O(ads) on Mo(110) with an existing N(CH3)2 coverage of 2.7 nm⁻², supercell area of 1.12 nm² by rev-vdW-DF2 → net charge of the adsorbed species by Bader analysis -1.10 e, ΔWF on adsorption 0.00 eV, maximum harmonic vibrational wavenumber of the adsorbate 474 cm^-1
CH2CHCHCH2O adsorbed on Ir(211) by rev-vdW-DF2 → net charge of the adsorbed species by Bader analysis -0.45 e, ΔΦ_ads at an area of 1.09 nm² per adsorbate -0.64 eV, maximum harmonic vibrational wavenumber of the adsorbate 3039 cm^-1
CH2F2 adsorbed on α-cristobalite SiO2(101) with 4.9 single silanols per nm², coverage 0.61 per nm², intact by r²SCAN+rVV10 → net charge of the adsorbed species by Bader partitioning 0.00 e, adsorbate-induced shift of the vacuum level -0.01 eV
Mo(C6H6)2/Ru(0001), clean surface, molecular adsorbate, areal density 0.99 nm⁻² by r²SCAN+rVV10 (remark: partly dissociated, with a bond stretched by over 18%; at best metastable, as a reacted form is lower in r2SCAN+rVV10) → net charge of the adsorbed species by Bader partitioning -0.31 e, adsorbate-induced work-function shift, Δφ -1.80 eV